First-principles data

Q: What does DFT (r2SCAN) give for a Ga atom (neighbours O at 1.86, 1.87, 1.91 and 2.11 Å; nearest metal Ga at 2.65 Å; 4.86 Å from the defect) at an O vacancy holding one H (charge 0; as H on metal; the missing O was bonded to 2 Ga and 2 Zn; nearest metals Zn at 1.7 Å, Ga at 2.1 Å, Zn at 2.4 Å, Ga at 2.5 Å and Ga at 3.5 Å) in amorphous oxide of Ga and Zn in the atomic ratio 2:1 (remark: a learned potential made the glass; this form is never the stable one in HSE06)?
A: The s contribution to the local spin moment in the PAW sphere is 0.043 electrons, the atomic p spin population (PAW sphere) is 0.030 electrons and the d-orbital spin population in the atom's PAW sphere is 0.014 electrons.

Q: What does LAK on r²SCAN geometries give for an In atom (neighbours O at 2.05, 2.07, 2.10, 2.21 and 2.23 Å; nearest metal Ga at 2.91 Å; 3.51 Å from the defect) at interstitial H (charge 0; as H on metal; nearest metals Zn at 1.6 Å, In at 2.1 Å, Zn at 3.2 Å, In at 3.5 Å and Ga at 3.6 Å) in amorphous InGaZnO4 of low density (4.75 g/cm³) (remark: a learned potential made the glass; the structure isn't a minimum in HSE06; this form is never the stable one in HSE06)?
A: The s contribution to the local spin moment in the PAW sphere is -0.002 electrons, the atomic p spin population (PAW sphere) is -0.003 electrons and the d-orbital spin population in the atom's PAW sphere is 0.000 electrons.

Task: estimate the LAK on r²SCAN geometries result for a Ga atom (neighbours O at 1.83, 1.83, 1.85 and 1.89 Å; nearest metal Zn at 2.84 Å; 3.99 Å from the defect) at an O vacancy (charge +1; the missing O was bonded to 4 Zn; nearest metals Zn at 1.8 Å, Zn at 2.4 Å, Zn at 2.5 Å, Zn at 2.5 Å and Ga at 3.2 Å) in amorphous oxide of Ga and Zn in the atomic ratio 1:2 (remark: a learned potential made the glass; this form is never the stable one in HSE06).
Answer: s contribution to the local spin moment in the PAW sphere 0.002 electrons, atomic p spin population (PAW sphere) 0.001 electrons and d-orbital spin population in the atom's PAW sphere 0.000 electrons

Task: estimate the HSE06 on r²SCAN geometries result for an H atom (neighbours Zn at 1.75 Å (which has 5 O), Ga at 2.13 Å (4 O); nearest O at 2.22 and 2.32 Å) with the most spin in its sphere at interstitial H (charge 0; as H on metal; nearest metals Zn at 1.7 Å, Ga at 2.1 Å, Ga at 2.6 Å, Ga at 2.7 Å and Ga at 3.1 Å) in amorphous oxide with a metal composition of In:Ga:Zn = 1:4:1 (remark: a learned potential made the glass; this form is never the stable one in HSE06).
Answer: s contribution to the local spin moment in the PAW sphere 0.279 electrons

Task: estimate the LAK on r²SCAN geometries result for a Ga atom (neighbours O at 1.82, 1.83 and 1.84 Å; nearest metal Zn at 2.79 Å; 1.87 Å from the defect) with the most spin in its sphere at an O vacancy (charge +1; the missing O was bonded to 1 In, 2 Ga and 1 Zn; nearest metals Ga at 1.9 Å, Zn at 2.0 Å, In at 2.3 Å, Ga at 2.5 Å and Ga at 3.1 Å) in amorphous oxide with a metal composition of In:Ga:Zn = 1:2:1 (remark: a learned potential made the glass; this form is never the stable one in HSE06).
Answer: s contribution to the local spin moment in the PAW sphere 0.039 electrons, atomic p spin population (PAW sphere) 0.060 electrons and d-orbital spin population in the atom's PAW sphere 0.016 electrons

Task: estimate the HSE06 on r²SCAN geometries result for an In atom (neighbours O at 2.14, 2.16, 2.18 and 2.22 Å; nearest metal Zn at 2.96 Å; 2.17 Å from the defect) at an O vacancy (charge +1; the missing O was bonded to 4 In; nearest metals In at 2.1 Å, In at 2.2 Å, In at 2.5 Å, In at 2.6 Å and In at 3.6 Å) in amorphous oxide with a metal composition of In:Ga:Zn = 3:1:1 (remark: a learned potential made the glass; the structure isn't a minimum in HSE06; this form is never the stable one in HSE06).
Answer: s contribution to the local spin moment in the PAW sphere 0.058 electrons, atomic p spin population (PAW sphere) 0.036 electrons and d-orbital spin population in the atom's PAW sphere 0.009 electrons

Q: What does LAK on r²SCAN geometries give for a Ga atom (neighbours O at 1.88, 1.88, 2.03 and 2.06 Å; nearest metal Ga at 2.85 Å; 2.18 Å from the defect) with the most spin in its sphere at an O vacancy holding two H (charge +1; as one H on metal and a hydroxyl; the missing O was bonded to 3 Ga; nearest metals Ga at 1.8 Å, Ga at 1.9 Å, Ga at 2.3 Å, Zn at 2.8 Å and Ga at 3.0 Å) in amorphous oxide of Ga and Zn in the atomic ratio 5:1 (remark: a learned potential made the glass; this form is never the stable one in HSE06)?
A: The s contribution to the local spin moment in the PAW sphere is 0.150 electrons, the atomic p spin population (PAW sphere) is 0.107 electrons and the d-orbital spin population in the atom's PAW sphere is 0.004 electrons.

Task: estimate the HSE06 on r²SCAN geometries result for an O atom (neighbours Ga at 1.82 Å (which has 3 O), In at 2.15 Å (5 O), In at 2.24 Å (6 O), In at 2.37 Å (6 O); 4.18 Å from the defect) at an O vacancy holding one H (charge 0; as H on metal; the missing O was bonded to 3 In and 1 Ga; nearest metals In at 2.1 Å, In at 2.4 Å, Ga at 2.6 Å, In at 3.0 Å and In at 3.0 Å) in amorphous oxide with a metal composition of In:Ga:Zn = 4:1:1 (remark: a learned potential made the glass; this form is never the stable one in HSE06).
Answer: s contribution to the local spin moment in the PAW sphere 0.004 electrons and atomic p spin population (PAW sphere) 0.050 electrons

Q: What does LAK on r²SCAN geometries give for a Ga atom (neighbours O at 1.81, 1.84 and 1.87 Å; nearest metal Ga at 2.80 Å; 1.69 Å from the defect) with the most spin in its sphere at an O vacancy (charge +1; the missing O was bonded to 3 Ga; nearest metals Ga at 1.7 Å, Ga at 1.9 Å, Ga at 2.3 Å, In at 3.5 Å and Ga at 3.7 Å) in amorphous In-Ga oxide (In:Ga = 1:5) (remark: a learned potential made the glass; this form is never the stable one in HSE06)?
A: The s contribution to the local spin moment in the PAW sphere is 0.065 electrons, the atomic p spin population (PAW sphere) is 0.096 electrons and the d-orbital spin population in the atom's PAW sphere is 0.015 electrons.

Task: estimate the LAK on r²SCAN geometries result for an In atom (neighbours O at 2.12, 2.14, 2.14, 2.14, 2.33 and 2.41 Å; nearest metal In at 3.20 Å; 3.32 Å from the defect) at interstitial H (charge 0; as H on metal; nearest metals Zn at 1.9 Å, In at 2.1 Å, In at 2.4 Å, Zn at 2.8 Å and In at 3.3 Å) in amorphous oxide with a metal composition of In:Ga:Zn = 3:1:2 (remark: a learned potential made the glass; the structure isn't a minimum in HSE06; this form is never the stable one in HSE06).
Answer: s contribution to the local spin moment in the PAW sphere -0.002 electrons, atomic p spin population (PAW sphere) -0.002 electrons and d-orbital spin population in the atom's PAW sphere 0.000 electrons

Q: What does HSE06 on r²SCAN geometries give for an O atom (neighbours In at 2.05 Å (which has 5 O), In at 2.06 Å (5 O), In at 2.17 Å (6 O); 2.97 Å from the defect) at an O vacancy (charge +1; the missing O was bonded to 3 In and 1 Ga; nearest metals In at 1.9 Å, Ga at 2.2 Å, In at 2.7 Å, In at 3.4 Å and In at 3.6 Å) in amorphous oxide with a metal composition of In:Ga:Zn = 2:1:1 (remark: a learned potential made the glass; this form is never the stable one in HSE06)?
A: The s contribution to the local spin moment in the PAW sphere is 0.008 electrons and the atomic p spin population (PAW sphere) is 0.059 electrons.

Q: What does LAK on r²SCAN geometries give for a Zn atom (neighbours O at 1.92, 1.95, 2.01 and 2.07 Å; nearest metal Zn at 2.73 Å; 4.29 Å from the defect) at interstitial H (charge 0; as H on metal; nearest metals Zn at 1.7 Å, Zn at 1.8 Å, Ga at 3.2 Å, Ga at 3.3 Å and Ga at 3.3 Å) in amorphous oxide of Ga and Zn in the atomic ratio 1:1 (remark: a learned potential made the glass; the structure isn't a minimum in HSE06; this form is never the stable one in HSE06)?
A: The s contribution to the local spin moment in the PAW sphere is -0.002 electrons, the atomic p spin population (PAW sphere) is -0.001 electrons and the d-orbital spin population in the atom's PAW sphere is 0.005 electrons.

Task: estimate the LAK on r²SCAN geometries result for a Zn atom (neighbours O at 1.95, 1.97, 1.97 and 2.06 Å; H at 1.91 Å; nearest metal Zn at 2.89 Å; 1.91 Å from the defect) at interstitial H (charge 0; as H on metal; nearest metals Zn at 1.8 Å, Zn at 1.9 Å, In at 2.1 Å, Zn at 2.1 Å and In at 3.2 Å) in amorphous oxide with a metal composition of In:Ga:Zn = 5:1:6 (remark: a learned potential made the glass; the structure isn't a minimum in HSE06; this form is never the stable one in HSE06).
Answer: s contribution to the local spin moment in the PAW sphere -0.005 electrons, atomic p spin population (PAW sphere) -0.006 electrons and d-orbital spin population in the atom's PAW sphere 0.036 electrons

Task: estimate the LAK on r²SCAN geometries result for a Zn atom (neighbours O at 1.92, 1.94 and 2.00 Å; nearest metal Ga at 2.86 Å; 3.33 Å from the defect) at an O vacancy holding one H (charge 0; as H on metal; the missing O was bonded to 1 In and 3 Zn; nearest metals Zn at 1.9 Å, Zn at 2.2 Å, In at 2.2 Å, Zn at 2.4 Å and Zn at 3.2 Å) in amorphous oxide with a metal composition of In:Ga:Zn = 2:1:3 (remark: a learned potential made the glass; it may ionize in a larger cell; this form is never the stable one in HSE06).
Answer: s contribution to the local spin moment in the PAW sphere 0.016 electrons, atomic p spin population (PAW sphere) 0.029 electrons and d-orbital spin population in the atom's PAW sphere 0.018 electrons

Task: estimate the DFT (r2SCAN) result for a Ga atom (neighbours O at 1.82, 1.82, 1.86 and 1.90 Å; nearest metal Zn at 2.93 Å; 6.77 Å from the defect) at an O vacancy holding one H (charge 0; as H on metal; the missing O was bonded to 2 In, 1 Ga and 1 Zn; nearest metals In at 1.9 Å, Zn at 2.0 Å, Ga at 2.6 Å, In at 2.6 Å and Zn at 3.0 Å) in amorphous oxide with a metal composition of In:Ga:Zn = 1:3:6 (remark: a learned potential made the glass; this form is never the stable one in HSE06).
Answer: s contribution to the local spin moment in the PAW sphere 0.002 electrons, atomic p spin population (PAW sphere) 0.002 electrons and d-orbital spin population in the atom's PAW sphere 0.000 electrons

Task: estimate the LAK on r²SCAN geometries result for an O atom (neighbours Zn at 2.05 Å (which has 4 O), In at 2.16 Å (5 O), In at 2.28 Å (5 O), In at 2.38 Å (5 O); 2.35 Å from the defect) with the most spin in its sphere at interstitial H (charge 0; as H on metal; nearest metals Zn at 1.7 Å, In at 2.0 Å, Zn at 3.1 Å, In at 3.2 Å and Ga at 3.3 Å) in amorphous oxide with a metal composition of In:Ga:Zn = 2:1:2 (remark: a learned potential made the glass; the structure isn't a minimum in HSE06; this form is never the stable one in HSE06).
Answer: s contribution to the local spin moment in the PAW sphere 0.005 electrons and atomic p spin population (PAW sphere) 0.184 electrons